First-principles data

mixed H/Br-terminated Ge(100)-(2×1), made from the one-H-per-dimer-atom surface by replacing 4.7 H per nm² with Br, 1.28 nm² surface cell
functional: r2SCAN+rVV10
remark: from a provisional projection
average back-bond ICOHP to Ge before surface modification (bonds that stay intact, surface Ge that receives 1 added Br): -5.08 eV
average back-bond ICOHP to Ge after surface modification (unbroken bonds, surface Ge with 1 added Br): -4.98 eV